Computed values

TaNb3P4 (Cm), Ti substituting for Nb (site 3 of 3), 16.7% Ti | DFT-PBEsol | calculated energy of the lowest unoccupied state relative to the highest occupied state: 0.000 eV
Hf₃Cu₄Si₂ (P6̄2m), Ag-on-Cu substitution (12-fold site), on 1 of 12 sublattice sites | DFT (r2SCAN) | near-Fermi-level density of states (DOS, window half-width ≈ 0.4 eV): 0.315 states/eV per atom
Sr₆IrPt (P3̄1c) | MS2 | near-Fermi-level density of states (DOS, window half-width ≈ 0.4 eV): 0.610 states/eV per atom
YAl₂In₃Te₆ (C2/m) | DFT (LDA) | volume: 28.7 Å³/atom
Sn₂GeSiO₈ (P2/m), neutral Ge vacancy, 48-site supercell | DFT (r2SCAN) (remark: doubtful: the moment doesn't fit the electron count, so bands are partly filled on this k-mesh) | total spin magnetic moment of the cell: 3.889 Bohr magnetons | maximum site-projected spin moment: 0.532 Bohr magnetons
LiGaMn₂O₆ (R3) | DFT-PBEsol | elastic stiffness c13: 121.5 GPa | elastic stiffness c33: 302.2 GPa | elastic stiffness c44: 119.9 GPa | maximum site-projected spin moment: 2.534 Bohr magnetons | Poisson's ratio νH in the Hill approximation: 0.257
ZrTa₃Al₂C₂ (P3m1) | vdW-DF3-opt2 | near-Fermi-level density of states (DOS, window half-width ≈ 0.2 eV): 0.347 states/eV per atom
zincblende magnesium selenide (F4̄3m), Ni-on-Mg substitution, on 1 of 27 sublattice sites | DD-r2SCANH (remark: doubtful) | calculated largest gap near EF: 3.415 eV | calculated energy of the lowest unoccupied state relative to the highest occupied state: 3.415 eV; vs experimental value: undoped MgSe (zinc blende, F-43m): band gap = 4.05 eV (300 K)
Zr₄AuGaN₂ (P6̄m2) | OFR2 (remark: doubtful: it includes the strain energy of another functional's geometry) | formation energy per atom: -1.26 eV atom⁻¹
Au3Ag2In (P-6m2) | DFT-PBEsol | bulk elastic modulus: 122 GPa
WMoRu₄Ir₂ (Amm2), neutral Ru vacancy (site 2 of 3), 32-atom supercell, referenced to the pure elements | MACE-MPA-0 (machine-learned potential) | energy of formation: 2.76 eV
Zr2CSi (Pmn21) | PET-OMat-S (machine-learned potential) (remark: doubtful: it relaxed to a cell whose proportions differ from the given one's by over 8%) | shear modulus (VRH average): 60.02 GPa | Young's modulus (Voigt–Reuss–Hill average): 151.7 GPa | Poisson's ratio νH in the Hill approximation: 0.264 | isotropic aggregate VP: 5.819 km s⁻¹ | polycrystalline shear wave velocity: 3.296 km s⁻¹ | elastic Debye temperature θD: 426.7 K
Cd₄OSe₂S (Pc) | SevenNet-l3i5+D3(BJ) (machine-learned potential) | bulk elastic modulus: 61 GPa
CsLiCu₂Br₄ (I222), (001) face, slab thickness = 13.5 Å | DFT-PBEsol | IP: 5.40 eV
LiF₂H (R3̄m), neutral H vacancy, 32-site supercell | DFT-PBEsol | calculated largest gap near EF: 6.544 eV | calculated energy of the lowest unoccupied state relative to the highest occupied state: 1.247 eV
RhCu (I4₁/amd) | rVV10 | near-Fermi-level density of states (DOS, window half-width ≈ 0.2 eV): 1.345 states/eV per atom | mean magnitude of the group velocity on the Fermi surface: 2.202 10⁵ m/s
Ti₂AgAl₃ (Cmmm), (010) face, slab thickness = 6.2 Å | PBEsol+DMFT | calculated Eg: 0.00 eV
Ti₃Ga₂N (P4₁32), C-on-N substitution, on 1 of 4 sublattice sites | optB88-vdW | near-Fermi-level density of states (DOS, window half-width ≈ 0.4 eV): 0.759 states/eV per atom
SnSbAs2 (R3m), Bi substituting for Sn, 1 in 7 | DFT (LDA) | near-Fermi-level density of states (DOS, window half-width ≈ 0.4 eV): 0.374 states/eV per atom
InGa₄BP₆ (P1), neutral Ga vacancy (site 2 of 4), 24-atom supercell, referenced to the pure elements | DFT (r2SCAN) (remark: doubtful) | energy of formation: 4.07 eV
Li₆NCl₃ (P3̄m1), neutral Li vacancy (next to 3 Li and 3 N), 40-site supercell | WC | total spin magnetic moment of the cell: 1 Bohr magnetons | maximum site-projected spin moment: 0.372 Bohr magnetons
VSn₂TaTe₅Se₃ (Pm) | r2SCAN+D3(BJ) | mean Se–neighbor distance (3 nearest neighbors): 2.675 Å | mean Te–neighbor distance (3 nearest neighbors): 2.851 Å
barium thioaluminate, film with its surfaces parallel to the (100) planes, approximately 8 Å thick, indexed in the ordered unit cell, with O on the outermost S sites | DFT (r2SCAN) | IP: 5.76 eV
MgCdSSe (P4/mmm), Ga-on-Mg substitution, on 1 of 8 sublattice sites | DFT-PBEsol | energy of substitution: 2.17 eV
stannite-type Cu₂ZnGeTe₄, Ni-on-Ge substitution, on 1 of 4 sublattice sites | DFT (LDA) (remark: doubtful: it includes the strain energy of another functional's geometry) | energy of substitution: 0.40 eV
Rh3Al2Pt22 (Fmm2), middle pair | DFT-PBEsol | near-Fermi-level density of states (DOS, window half-width ≈ 0.4 eV): 1.149 states/eV per atom | energy change ΔE on forming the pair from isolated defects: 0.053 eV
LuTaO4 (P21/c), neutral Lu vacancy, 48-atom cell | DFT-PBEsol | total spin magnetic moment of the cell: 3 Bohr magnetons | maximum site-projected spin moment: 0.515 Bohr magnetons
kesterite Cu2ZnGeS4 (I-4), P substituting for Ge, 1 in 5 | DFT-PBEsol (remark: doubtful: the moment doesn't fit the electron count, so bands are partly filled on this k-mesh) | total spin magnetic moment of the cell: 0.629 Bohr magnetons | maximum site-projected spin moment: 0.084 Bohr magnetons
CsTl₂NbTeSe₃ (Cm) | DFT (r2SCAN) (remark: doubtful) | electron effective mass m*: 0.71 m₀
ferroelectric RDP (rubidium dihydrogen phosphate), neutral H vacancy, 32-site supercell | DFT-PBEsol | total spin magnetic moment of the cell: 1 Bohr magnetons | maximum site-projected spin moment: 0.347 Bohr magnetons
tin carbide (R3̄m) | DFT-PBEsol | calculated Eg: 0.00 eV
tungsten monoboride, film with its surfaces parallel to the (100) planes, t ≈ 10 Å, outermost W atoms replaced with V | DFT (r2SCAN) | magnetization M: 0.24 μ_B/atom